Simulation summary

| Crystal | Case | Method | Remark | Result |
|---|---|---|---|---|
| bixbyite indium oxide | In-site La, C2-symmetric In site, neutral, 1e20 defects/cm³ | HSE06 (partly with r2SCAN force constants) + T-matrix and Boltzmann transport | the same calculation in r2SCAN missed its lab check | average phonon-defect scattering rate at 0.5 THz 0.018 ns⁻¹; average phonon-defect scattering rate at 1 THz 0.31 ns⁻¹; average phonon-defect scattering rate at 1.5 THz 2.4 ns⁻¹; average phonon-defect scattering rate at 2 THz 21 ns⁻¹; average phonon-defect scattering rate at 3 THz 49 ns⁻¹; average phonon-defect scattering rate at 4 THz 35 ns⁻¹ |
| low-density a-InGaZnO4 (ρ = 5.53 g/cm³) | O atom (bonded to 2 In, 1 Ga and 1 Zn; 2.62 Å from the defect) at interstitial H (charge -1; as a hydroxyl; nearest metals Zn at 2.4 Å, Ga at 2.4 Å, Ga at 2.5 Å, Ga at 2.6 Å and In at 2.7 Å) | DFT-r2SCAN | such values missed their lab check; a learned potential made the glass; metals trap two of the electrons, and in HSE06 such forms are almost never as stable as charge +1; includes a lasting rearrangement of the glass | ¹⁷O C_Q 1.94 MHz; EFG asymmetry parameter η 0.03 |
| V_O near the a-HfO2/1L-WS2 interface | 1.1 Å into the amorphous HfO2 from interface 1, total charge +1, reaction: H in the O vacancy → the vacancy + H on a nearby anion | r2SCAN+rVV10 | one path at one site in one model; a lower spin state wasn't relaxed; only H's modes are counted; not checked against measurements | ZPE correction to the forward barrier (H) -0.004 eV; zero-point energy contribution to the forward reaction barrier for deuterium -0.003 eV; zero-point correction to the reverse barrier with hydrogen -0.111 eV; ZPE correction to the reverse activation energy (D) -0.078 eV; ΔZPE of reaction for H 0.107 eV; zero-point vibrational energy (ZPVE) correction to the energy of reaction, deuterium case 0.075 eV |
| Si(100)-2×1 with each dimer capped by one NH2 and one H and all NH2 aligned along one side of the row | etch step (*Si)2(*SiH)Si(NH2) + HF(g) + H2O(g) → (*Si)(*SiH)SiF(NH2) + *SiH + H2O(g) (HF breaking the Si-Si back bond, with H2O as the proton's relay), 1.18 nm² cell | r2SCAN+rVV10 | its k-points omit Γ, so the gap may be too wide | bottom of the slab's unoccupied states relative to vacuum at the end of the step, with any evolved gas removed -2.94 eV |
| thiophene adsorbed on amorphous SiO2 with 4.1 F per nm² | coverage 0.69 per nm², intact | RPBE-D3//r2SCAN+rVV10 | not checked against measurements; one small patch, and a learned potential made the glass; the surface is metastable, as it has a lower form | energy of adsorption, negative when adsorption is favorable -0.47 eV |
| bare W(110) | reaction HfI4 → HfI3* + I* at a full inhibitor layer of aniline (bound by aniline → C6H6N* + ½ H2; 2.0 per nm²), less one molecule per cell,, 1.48 nm² cell | optB88-vdW//r2SCAN+rVV10 | not checked against measurements | reaction energy with the products still adsorbed, referenced to the separated reactants -4.18 eV |
| Si–Si bond rupture in aqueous medium with F⁻ as the etching species (silicon represented by the cluster SiF3–SiH3) | 3 further explicit waters, etchant at 1 mol/L, associative path | ωB97M-V/C-PCM//B3LYP-D4 | this method missed its lab check; no saddle was found, so a constrained structure stands in for it; in ωB97M-V/SMD it lies below a neighboring minimum, so is no barrier from that side | Gibbs free energy change at 25 °C from the separated reactants to transition state 1 (Si-F bond-forming step) 37.3 kJ/mol |
| hydrolytic cleavage by liquid water of the Si–O bond in SiF3-OSi(NH2)3 (a molecular model of SiO_xN_y) | 3 further explicit waters, in pure water, associative path | PBE0-D3(BJ)/SMD//B3LYP-D4 | this method missed its lab check; the change with temperature is unreliable; a lower path may exist | log₁₀(k_TST/s⁻¹) per bond (pure H₂O, 80 °C) 4.8; log₁₀(k_TST/s⁻¹) per bond (pure H₂O, 160 °C) 6.2 |